Calculated properties

| Formula | System | Functional | Remark | Result |
|---|---|---|---|---|
| amorphous In-Ga-Zn-O (In:Ga:Zn = 1:4:1) | In atom (bonded to 6 O; 3.44 Å from the defect) at an O vacancy holding one H (charge -1; as H on metal; the missing O was bonded to 3 Ga; nearest metals Ga at 1.7 Å, Ga at 1.7 Å, Ga at 1.7 Å, Ga at 3.5 Å and Ga at 3.7 Å) | HSE06 on r2SCAN geometries | such values missed their lab check, which had only other elements; a learned potential made the glass; metals trap two of the electrons, and in HSE06 such forms are almost never as stable as charge +1 | nuclear quadrupole interaction constant C_Q(¹¹⁵In) 209 MHz |
| amorphous In-Ga-Zn-O (In:Ga:Zn = 2:1:3) | In atom (neighbours O at 2.03, 2.05, 2.11 and 2.12 Å; nearest metal Zn at 3.15 Å; 2.53 Å from the defect) at interstitial H (charge +1; as a hydroxyl; nearest metals In at 2.5 Å, In at 2.7 Å, In at 2.8 Å, Zn at 2.9 Å and Zn at 3.1 Å) | r²SCAN | such values missed their lab check, which had only other elements; a learned potential made the glass | nuclear quadrupole interaction constant C_Q(¹¹⁵In) -159 MHz; asymmetry parameter η of the electric field gradient tensor 0.63 |
| amorphous In-Ga oxide (In:Ga = 1:1) | In atom (with a share of the trapped electrons; neighbours O at 2.18, 2.20, 2.27 and 2.33 Å; nearest metal Ga at 2.60 Å; 2.45 Å from the defect) at interstitial H (charge -1; as a hydroxyl; nearest metals In at 2.4 Å, Ga at 2.6 Å, In at 2.8 Å, Ga at 3.1 Å and Ga at 3.3 Å) | HSE06 on r2SCAN geometries | such values missed their lab check, which had only other elements; a learned potential made the glass; metals trap two of the electrons, and in HSE06 such forms are almost never as stable as charge +1; the sign means little, as η is near 1 | nuclear quadrupole interaction constant C_Q(¹¹⁵In) -347 MHz; asymmetry parameter η of the electric field gradient tensor 0.88 |
| a-InGaO (In:Ga = 3:1) | In atom (bonded to 6 O at 2.13 to 2.33 Å) (the higher in coupling of 2 such), defect-free, melt-quenched sample 6 | LAK on r2SCAN geometries | such values missed their lab check, which had only other elements; a learned potential made the glass | nuclear quadrupole interaction constant C_Q(¹¹⁵In) -104 MHz |
| amorphous In-Ga-Zn-O (In:Ga:Zn = 3:1:1) | In atom (bonded to 5 O and 1 H; to 6 O without the defect; 1.85 Å from the defect) at an O vacancy with one H 4.0 Å away (charge -1; as H on metal; the missing O was bonded to 2 In and 2 Zn; the metals nearest to the vacant site are Ga at 1.6 Å, In at 1.6 Å, Zn at 2.1 Å, Ga at 3.2 Å and Zn at 3.4 Å) | HSE06 on r2SCAN geometries | such values missed their lab check, which had only other elements; a learned potential made the glass; it may ionize in a larger cell; metals trap two of the electrons, and in HSE06 such forms are almost never as stable as charge +1 | nuclear quadrupole interaction constant C_Q(¹¹⁵In) -142 MHz |
| a-InZnO (In:Zn = 2:1) | In atom (with a share of the trapped electrons; neighbours O at 2.09, 2.20, 2.20 and 2.46 Å; nearest metal In at 3.13 Å; 1.71 Å from the defect) at an O vacancy (charge 0; the missing O was bonded to 3 In and 1 Zn; nearest metals In at 1.7 Å, In at 2.2 Å, Zn at 2.3 Å, In at 2.7 Å and Zn at 3.4 Å) | HSE06 on r2SCAN geometries | such values missed their lab check, which had only other elements; a learned potential made the glass; it may ionize in a larger cell | nuclear quadrupole interaction constant C_Q(¹¹⁵In) -260 MHz; asymmetry parameter η of the electric field gradient tensor 0.35 |
| amorphous In<sub>2</sub>O<sub>3</sub> | In atom (bonded to 5 O; 3.64 Å from the defect) at interstitial H (charge -1; as a hydroxyl; nearest metals In at 2.5 Å, In at 2.6 Å, In at 2.7 Å, In at 2.8 Å and In at 2.9 Å) | HSE06 on r2SCAN geometries | such values missed their lab check, which had only other elements; a learned potential made the glass; it may ionize in a larger cell; metals trap two of the electrons, and in HSE06 such forms are almost never as stable as charge +1; includes a lasting rearrangement of the glass; the sign means little, as η is near 1 | nuclear quadrupole interaction constant C_Q(¹¹⁵In) -200 MHz |
| amorphous In-Zn oxide (In:Zn = 5:1) | In atom (bonded to 6 O; 3.89 Å from the defect) at an O vacancy holding one H (charge -1; as H on metal; the missing O was bonded to 3 In; nearest metals In at 1.7 Å, In at 1.9 Å, In at 2.3 Å, Zn at 3.0 Å and In at 3.8 Å) | LAK on r2SCAN geometries | such values missed their lab check, which had only other elements; a learned potential made the glass; it may ionize in a larger cell; metals trap two of the electrons, and in HSE06 such forms are almost never as stable as charge +1 | nuclear quadrupole interaction constant C_Q(¹¹⁵In) 320 MHz |